Formula; Symmetry; System; Method; Remark; Result
NaAlSe2; I4/mcm; -; PET-MAD-S 1.6 (machine-learned potential); -; "shear modulus (Hill average) 14.73 GPa; Young's modulus (Hill average) 38.35 GPa; elastic constant C11 38.57 GPa; elastic constant C12 32.15 GPa; elastic constant C13 11.16 GPa; elastic constant C33 116.3 GPa"
tetragonal Sc-Co-Pt compound Sc3CoPt2; P4/mmm, tetragonal; ε_biax = +1.5% in the (001) plane; SCAN; doubtful; net moment 0.14 μB/atom
Sr2Au2PAs; P-6m2; -1.2% uniaxial strain along [11-20]; PBEsol+D3; -; "energy relative to the unstrained cell 1.282 meV/atom; uniaxial stress, positive in tension -1.527 GPa"
Co6Ge5Al; Cmmm; -; MACE-MPA-0 (machine-learned potential); -; bulk modulus 190 GPa
BaCaNH; P63mc; -; HSE06; -; theoretical band gap 2.71 eV
tetragonal barium strontium calcium sulfide BaSrCa2S8; P422, tetragonal; -; SCAN; doubtful; mean electron mass 0.61 m_e
orthorhombic magnesium cadmium selenide MgCdSe2; Amm2, orthorhombic; -; SOGGA; -; "onset of strong absorption (10 per μm) 2.839 eV; reflectance at 589 nm 21.73 %; refractive index at 589 nm 2.729; extinction coefficient at 589 nm 0.205; refractive index at 193 nm 2.364; extinction coefficient at 193 nm 2.014"
CSe2; Pa-3; at 2 GPa; GLLB-SC; -; theoretical band gap 3.08 eV
orthorhombic magnesium molybdenum tungsten nitride Mg4Mo3WN8; Imm2, orthorhombic; (001) plane strained biaxially by -3%, remaining dimensions unchanged; PBEsol; -; "hole mass (harmonic mean over directions) 0.354 m_e; energy relative to the unstrained cell 38.75 meV/atom; mean in-plane stress, positive in tension -22.86 GPa"
trigonal Al3Ga3P4As2; P3m1, trigonal; -; r2SCAN; -; mean electron mass 0.36 m_e
KYO2; P63/mmc; at 10 GPa; PET-MAD-S 1.6 (machine-learned potential); -; "elastic constant C44 50.85 GPa; Poisson's ratio (Hill average) 0.271; longitudinal speed of sound in a polycrystal 6.712 km/s; transverse speed of sound in a polycrystal 3.759 km/s; elastic Debye temperature 510.2 K"
cubic cadmium mercury sulfide CdHg3S4; P-43m, cubic; -; r2SCAN; -; "shear modulus (Hill average) 15.16 GPa; Young's modulus (Hill average) 41.90 GPa; elastic constant C11 69.82 GPa; elastic constant C12 53.73 GPa; elastic constant C44 23.14 GPa"
TaFeSb; P63mc; -; r2SCAN; -; volume 16.9 Å³/atom
monoclinic MoPO5; C2/c, monoclinic; pressure: 4 GPa; r2SCAN; -; "longest distance from P to its first shell of neighbours 1.532 Å; change in volume -6.353 %"
ZrScTi2V2Ru2; P-4m2; -; MS-PBEl; -; "density of states within about 0.4 eV of the Fermi level 0.602 states/eV per atom; largest spin moment on one atom 2.244 μB"
monoclinic MgAg2SiSeTe3; Cm, monoclinic; -; PET-MAD-S 1.6+D3(BJ) (machine-learned potential); without LO-TO splitting; top optical phonon 378 cm-1
Au5Ag4Bi; P3m1; -; r2SCAN; -; volume 21.1 Å³/atom
cubic zirconium titanium sulfide Zr3TiS8; P-43m, cubic; -; MACE-MPA-0 (machine-learned potential); -; volume 20.4 Å³/atom
monoclinic zirconium iron nickel antimonide Zr4FeNiSb2; Pm, monoclinic; keeping the Zr4FeNiAs2 lattice; rVV10; -; density of states within about 0.2 eV of the Fermi level 0.812 states/eV per atom
rhombohedral TiSHCl; R3m, rhombohedral; ε_biax = -1.6% in the (0001) plane; LDA; -; volume 13.4 Å³/atom
orthorhombic Hg3Cd2S4Se; Imm2, orthorhombic; -; HSE06; -; energy of formation -0.43 eV/atom
YbFe2Ge2; I4/mmm; spins alternating (001) planes; HSE06; -; volume 17.6 Å³/atom
Ti4C2TeSe; P-6m2; on the lattice of Zr4C2TeSe; HSE06; -; theoretical band gap 0.00 eV
tetragonal Ti-Ru-In compound Ti2Ru2In; P4/mbm, tetragonal; -; PET-OMat-S (machine-learned potential); without LO-TO splitting; top optical phonon 285 cm-1